Calculated properties

1. Y5Sc4Rh4 intermetallic in No. 87: r²SCAN interband ε2 (3 eV) 15, interband ε2 (5 eV) 6.1
2. SrGa2Al3 intermetallic in No. 12: r²SCAN interband ε2 (3 eV) 18, interband ε2 (5 eV) 4.0
3. ThSi2 in I41/amd: r²SCAN interband ε2 (0.5 eV) 101, interband ε2 (0.75 eV) 64, interband ε2 (1 eV) 45, interband ε2 (1.25 eV) 30, interband ε2 (1.5 eV) 32, interband ε2 (2 eV) 16
4. Cu7Si2 (copper silicide) in No. 164: r²SCAN interband ε2 (3 eV) 15, interband ε2 (5 eV) 7.0
5. Sr3PdAl3Si2 in P-62m: r²SCAN interband ε2 (3 eV) 13, interband ε2 (5 eV) 5.4
6. Ti4VCo3 in Pmmm: r²SCAN interband ε2 (3 eV) 25, interband ε2 (5 eV) 8.5
7. Sc3Au4Zn2 intermetallic in No. 38: r²SCAN interband ε2 (0.5 eV) 93, interband ε2 (0.75 eV) 46, interband ε2 (1 eV) 33, interband ε2 (1.25 eV) 24, interband ε2 (1.5 eV) 19, interband ε2 (2 eV) 19
8. CaPt2In7 intermetallic in No. 139: r²SCAN interband ε2 (0.5 eV) 101, interband ε2 (0.75 eV) 62, interband ε2 (1 eV) 39, interband ε2 (1.25 eV) 21, interband ε2 (1.5 eV) 14, interband ε2 (2 eV) 17